Task: estimate the r²SCAN result for an In atom (bonded to 6 O; 3.96 Å from the defect) at interstitial H (charge -1; as H on metal; nearest metals Ga at 1.6 Å, Zn at 1.8 Å, Zn at 2.5 Å, Ga at 2.6 Å and Zn at 2.7 Å) in amorphous InGaZnO4 (cooled at 3 K/ps) (remark: not checked against measurements; a learned potential made the glass; usually not the lowest form at this charge; without the cell's charged background, about 0.2 eV higher per unit of positive charge; with the core hole its sign may differ).
Answer: ΔE_B(In 1s, initial state) with respect to the pristine-film In average -0.05 eV and initial-state In 1s core-level binding energy shift relative to the same atom in the defect-free structure -0.03 eV

Task: estimate the r²SCAN result for an In atom (bonded to 5 O; 3.97 Å from the defect) at interstitial H (charge +1; as a hydroxyl; nearest metals In at 2.5 Å, In at 2.8 Å, In at 2.9 Å, In at 3.1 Å and In at 3.1 Å) in amorphous mixed oxide of indium, gallium and zinc in the atomic proportions 3:1:1 (remark: not checked against measurements; a learned potential made the glass; without the cell's charged background, about 0.2 eV higher per unit of positive charge; with the core hole its sign may differ).
Answer: ΔE_B(In 1s, initial state) with respect to the pristine-film In average 0.21 eV and initial-state In 1s core-level binding energy shift relative to the same atom in the defect-free structure 0.01 eV

Q: What does r²SCAN give for an In atom (bonded to 6 O; 3.98 Å from the defect) at an O vacancy holding two H (charge 0; as two H on metals; the missing O was bonded to 1 In and 2 Ga; nearest metals Ga at 1.9 Å, Ga at 2.0 Å, In at 2.2 Å, In at 3.5 Å and Ga at 3.7 Å) in In-Ga-O in the amorphous phase (In:Ga at. ratio 1:1) (remark: not checked against measurements; a learned potential made the glass; with the core hole its sign may differ)?
A: The ΔE_B(In 1s, initial state) with respect to the pristine-film In average is -0.29 eV and the initial-state In 1s core-level binding energy shift relative to the same atom in the defect-free structure is 0.02 eV.

Q: What does r²SCAN give for an In atom (bonded to 5 O; 2.78 Å from the defect) at interstitial H (charge +1; as a hydroxyl; nearest metals Ga at 2.5 Å, In at 2.5 Å, In at 2.6 Å, Ga at 2.7 Å and In at 2.8 Å) in amorphous In-Ga-Zn oxide (In:Ga:Zn = 4:2:3) (remark: not checked against measurements; a learned potential made the glass; without the cell's charged background, about 0.2 eV higher per unit of positive charge; with the core hole its sign may differ)?
A: The ΔE_B(In 1s, initial state) with respect to the pristine-film In average is 0.02 eV and the initial-state In 1s core-level binding energy shift relative to the same atom in the defect-free structure is 0.11 eV.

Task: estimate the r²SCAN result for an In atom (bonded to 5 O; 3.68 Å from the defect) at an O vacancy (charge 0; the missing O was bonded to 4 In; nearest metals In at 1.7 Å, In at 2.1 Å, In at 2.2 Å, In at 2.4 Å and Ga at 3.4 Å) in amorphous mixed oxide of indium, gallium and zinc in the atomic proportions 3:1:2 (remark: not checked against measurements; a learned potential made the glass; includes a lasting rearrangement of the glass; with the core hole its sign may differ).
Answer: ΔE_B(In 1s, initial state) with respect to the pristine-film In average -0.02 eV and initial-state In 1s core-level binding energy shift relative to the same atom in the defect-free structure -0.27 eV

Task: estimate the r²SCAN result for an In atom (bonded to 6 O; to 5 O without the defect; 3.35 Å from the defect) at an O vacancy holding one H (charge +1; as H on metal; the missing O was bonded to 3 In; nearest metals In at 1.9 Å, In at 2.2 Å, In at 2.8 Å, In at 3.3 Å and In at 3.6 Å) in amorphous mixed oxide of indium, gallium and zinc in the atomic proportions 10:1:1 (remark: not checked against measurements; a learned potential made the glass; without the cell's charged background, about 0.2 eV higher per unit of positive charge; with the core hole its sign may differ).
Answer: ΔE_B(In 1s, initial state) with respect to the pristine-film In average 0.21 eV and initial-state In 1s core-level binding energy shift relative to the same atom in the defect-free structure 0.03 eV

Task: estimate the r²SCAN result for an In atom (bonded to 6 O; 3.04 Å from the defect) at an O vacancy holding two H (charge +2; as one H on metal and a hydroxyl; the missing O was bonded to 3 In and 1 Zn; nearest metals In at 2.1 Å, In at 2.1 Å, In at 2.6 Å, Zn at 2.7 Å and In at 3.6 Å) in amorphous mixed oxide of indium, gallium and zinc in the atomic proportions 5:1:3 (remark: not checked against measurements; a learned potential made the glass; includes a lasting rearrangement of the glass; without the cell's charged background, about 0.2 eV higher per unit of positive charge; with the core hole its sign may differ).
Answer: ΔE_B(In 1s, initial state) with respect to the pristine-film In average 0.05 eV and initial-state In 1s core-level binding energy shift relative to the same atom in the defect-free structure 0.00 eV

Q: What does r²SCAN give for an In atom (bonded to 5 O; to 6 O without the defect; 2.60 Å from the defect) at an O vacancy holding one H (charge -1; as H on metal; the missing O was bonded to 3 In and 1 Zn; nearest metals Ga at 1.6 Å, In at 1.7 Å, In at 2.4 Å, Zn at 3.0 Å and In at 3.6 Å) in amorphous mixed oxide of indium, gallium and zinc in the atomic proportions 2:1:1 (remark: not checked against measurements; a learned potential made the glass; metals trap two of the electrons, and in HSE06 such forms are almost never as stable as charge +1; without the cell's charged background, about 0.2 eV higher per unit of positive charge; with the core hole its sign may differ)?
A: The ΔE_B(In 1s, initial state) with respect to the pristine-film In average is -0.04 eV and the initial-state In 1s core-level binding energy shift relative to the same atom in the defect-free structure is -0.19 eV.

Q: What does r²SCAN give for an In atom (bonded to 5 O; 3.45 Å from the defect) at an O vacancy holding one H (charge +1; as H on metal; the missing O was bonded to 1 In, 1 Ga and 1 Zn; nearest metals Ga at 2.0 Å, Zn at 2.3 Å, In at 2.7 Å, Zn at 3.3 Å and Zn at 3.5 Å) in amorphous mixed oxide of indium, gallium and zinc in the atomic proportions 1:3:6 (remark: not checked against measurements; a learned potential made the glass; includes a lasting rearrangement of the glass; without the cell's charged background, about 0.2 eV higher per unit of positive charge; with the core hole its sign may differ)?
A: The ΔE_B(In 1s, initial state) with respect to the pristine-film In average is -0.23 eV and the initial-state In 1s core-level binding energy shift relative to the same atom in the defect-free structure is -0.01 eV.

Task: estimate the r²SCAN result for an In atom (bonded to 6 O; 3.63 Å from the defect) at an O vacancy holding one H (charge -1; as H on metal; the missing O was bonded to 3 In and 1 Ga; nearest metals In at 1.7 Å, Ga at 2.2 Å, In at 2.2 Å, Ga at 2.5 Å and Ga at 3.5 Å) in In-Ga-O in the amorphous phase (In:Ga at. ratio 2:1) (remark: not checked against measurements; a learned potential made the glass; metals trap two of the electrons, and in HSE06 such forms are almost never as stable as charge +1; without the cell's charged background, about 0.2 eV higher per unit of positive charge; with the core hole its sign may differ).
Answer: ΔE_B(In 1s, initial state) with respect to the pristine-film In average -0.14 eV and initial-state In 1s core-level binding energy shift relative to the same atom in the defect-free structure -0.36 eV

Task: estimate the r²SCAN result for an In atom (bonded to 5 O; to 6 O without the defect; 2.54 Å from the defect) at an O vacancy (charge +2; the missing O was bonded to 4 In; nearest metals In at 2.3 Å, In at 2.5 Å, In at 2.5 Å, In at 2.6 Å and In at 3.1 Å) in In₂O₃ (amorphous) (remark: not checked against measurements; a learned potential made the glass; without the cell's charged background, about 0.2 eV higher per unit of positive charge; with the core hole its sign may differ).
Answer: ΔE_B(In 1s, initial state) with respect to the pristine-film In average 0.14 eV and initial-state In 1s core-level binding energy shift relative to the same atom in the defect-free structure 0.51 eV

Q: What does r²SCAN give for an In atom (bonded to 6 O; 2.72 Å from the defect) at an O vacancy holding one H (charge -1; as H on metal; the missing O was bonded to 3 In and 1 Ga; nearest metals In at 2.1 Å, Ga at 2.2 Å, In at 2.5 Å, In at 2.7 Å and In at 3.7 Å) in In-Ga-O in the amorphous phase (In:Ga at. ratio 3:1) (remark: not checked against measurements; a learned potential made the glass; it may ionize in a larger cell; metals trap two of the electrons, and in HSE06 such forms are almost never as stable as charge +1; without the cell's charged background, about 0.2 eV higher per unit of positive charge; with the core hole its sign may differ)?
A: The ΔE_B(In 1s, initial state) with respect to the pristine-film In average is -0.02 eV and the initial-state In 1s core-level binding energy shift relative to the same atom in the defect-free structure is -0.36 eV.